DFT results

At the HSE06@PBE level, ordered ZnSe0.5Te0.5 [P3m1] shows a calculated direct band gap of 1.361 eV. As measured, ZnSe0.5Te0.5 (alloy, F-43m) has a band gap of 2.3 eV.